Simulation summary

r²SCAN gives VSb2 on 3C-SiC(001) a specific interfacial energy of 1.49 J/m2.
HSE06 gives phosphorus occupying the nitrogen site at the boundary between the Al0.25Ga0.75N layer and the underlying GaN(0001) (2.85×10¹⁴ per cm²) an energy at the N site in bulk GaN relative to the main interface site of 0.02 eV, a total energy with the impurity replacing N in the fourth atomic layer of GaN minus that with it at the main interface site of 0.00 eV, an energy at the N site in the second atomic layer of GaN relative to the main interface site of 0.01 eV and an energy at the N site in bulk Al0.25Ga0.75N relative to the main interface site of 0.31 eV.
r2SCAN+rVV10 with HSE06 band edges gives Pm-3m ThRh3(100) on Fd-3m Ge(100) (remark: this method failed a lab check: a barrier's change between two metals on one substrate) an n-type Schottky barrier height of 0.53 eV and a p-type Schottky barrier height of 0.14 eV.
r2SCAN+rVV10 with HSE06 band edges predicts that P63/mmc SrCuAs(10-12) on I4mm Pb2ZrTiO6(100) [perovskite (110)] has a band offset VBM(SrCuAs) − VBM(Pb2ZrTiO6) of 2.43 eV.